Computed values

| compound | symmetry | theory | remark | effective mass of electrons [mₑ] |
|---|---|---|---|---|
| LaBiGa2O6 | R3 | r²SCAN | - | 0.48 |
| Li5CuO4 | C2/m | mBJ | - | 1.52 |
| Co3IrSb4Te4 | R3, rhombohedral | GGA-PBEsol | doubtful: the gap is so narrow that the bands may be inverted | 1.06 |
| BaSrSnO4 | Cmcm | GGA-PBEsol | - | 0.36 |
| HgSc4Sb4S | R3m | HSE | - | 0.42 |
| CsMg4P2As | P4/mmm, tetragonal | LAK | - | 0.37 |
| NiGeO3 | R3c, rhombohedral | DFT-LDA | not the ground state | 0.30 |
| NaMgSb | F-43m, cubic | GGA-PBEsol | - | 0.09 |
| Pb3SrTa2O9 | P6_3/m, hexagonal | r2SCAN+rVV10 | - | 2.84 |
| Cs3TaS2Se2 | Fmm2 | GGA-PBEsol | - | 0.94 |
| Cs2NaLuI6 | Fm-3m | WC | doubtful | 0.97 |
| InAl2NP2 | Imm2, orthorhombic | AM05 | - | 0.16 |
| HfSn2S6 | R-3, rhombohedral | r2SCAN+D3(BJ) | - | 0.49 |
| NaAlNH | P6_3mc, hexagonal | r²SCAN | - | 0.34 |
| Y2TeSeH2 | P-6m2, hexagonal | GGA-PBEsol | - | 0.23 |
| Cs2KSc3Te6 | C2/m, monoclinic | GGA-PBEsol | doubtful | 0.55 |
| LiTeO3F | C2/m, monoclinic | MS-B86bl | - | 0.70 |
| Na2HfI6 | R-3, rhombohedral | GGA-PBEsol | doubtful | 1.49 |
| Ti3S2O4 | C2/m, monoclinic | r2SCAN+D3(BJ) | doubtful | 1.93 |
| MgCdZn3Te5 | R3m, rhombohedral | vdW-DF-cx | - | 0.09 |
| MgCdSnSe2S | Cm, monoclinic | r2SCAN+D3(BJ)-ATM | doubtful | 0.26 |
| ZnGaAlS3O | P1, triclinic | MS-PBEl | - | 0.29 |
| KSnClI2 | P2_1/m, monoclinic | rVV10 | - | 0.59 |
| SrGe2Br6 | C2/m, monoclinic | r2SCAN+rVV10 | - | 0.62 |